According to RPBE, F diffusion along the Σ19 (116)[1-10] symmetric tilt grain boundary in bcc W (remark: the same calculation in r2SCAN missed its lab check) has an activation energy for migration of the F–vacancy pair on W sites along [1-10] of 1.96 eV, an activation energy for migration of the F–vacancy pair on W sites along [33-1] of 3.20 eV, a fluorine interstitial migration energy in the [1-10] direction of 0.83 eV and a fluorine interstitial migration energy in the [33-1] direction of 3.16 eV.